With HSE06, we obtain for KBaBiWO6 (F-43m) a calculated band gap of 3.03 eV.